| compound | space group | system | theory | result |
|---|---|---|---|---|
| ordered Hf0.5Zr0.5GeO4 | C222 | - | CHGNet 0.3.0 (machine-learned potential) | isotropic shear modulus μ (Hill approximation) 41.22 GPa; VRH Young's modulus 114.2 GPa; Poisson's ratio (Hill) 0.386; polycrystalline P-wave velocity 6.134 km s⁻¹; polycrystalline shear wave velocity 2.648 km s⁻¹; Debye temperature from elastic constants 381.0 K |
| O3ScY | R32 | - | DFT (PBEsol) | computed smallest direct gap 4.459 eV |
| ordered SnS0.5Se0.5 | Pmn21 | at 2 GPa | r2SCAN+rVV10 | volume per atom 24.6 Å^3/atom |
| HfS4V | - | freestanding sheet, -0.8% in-plane uniaxial strain perpendicular to the shortest lattice vector | DFT (PBE) | length of lattice vector a 3.460 Å; b 5.953 Å; average nearest-neighbour interatomic distance 2.428 Å; thickness d from the bottommost to the topmost atom 2.964 Å; distance from hafnium to the closest atom in its first coordination shell 2.517 Å; d_max from Hf to its first coordination shell 2.521 Å |
| ordered Sn0.1Si0.4Ge0.5 | I-4m2 | (001) biaxial strain, ε = +1.5% | r2SCAN meta-GGA | computed Eg 0.40 eV |
| BaO6PbSnZr | Pmm2 | - | DFT (PBE) | electron effective mass m* 0.42 m_0 |
| ordered InGa0.5Al0.5O3 | Cm | (100) biaxial strain, ε = -3.6% | SevenNet-l3i5 (machine-learned potential) | volume per atom 11.9 Å^3/atom |
| O3PbSi | Pm-3m | (111) plane strained biaxially by +1.6%, remaining dimensions unchanged | PBE+SOC | hole eff. mass (directional harmonic avg.) 0.502 m_0 |
| LiNaNbS6V | R3 | - | DFT (PBE) | hole eff. mass (directional harmonic avg.) 0.866 m_0 |
| Cu3Si2Zn3 | Pmmm | at 8 GPa | DFT (PBEsol) | length of lattice vector a 3.645 Å; b 3.655 Å; c-axis lattice parameter 7.265 Å; theoretical density 7.598 g/cm3; average nearest-neighbour interatomic distance 2.545 Å; ⟨dNN⟩ (Cu site, 12-fold coordination) 2.569 Å |
| Ba3O9Sn2Ti | P4/mmm | - | HSE06 hybrid DFT | computed smallest direct gap 3.174 eV |
| Ge2IrPt | Pmc21 | - | DFT-LDA | electronic density of states near the Fermi level (within about 0.2 eV) 0.170 states/eV per atom |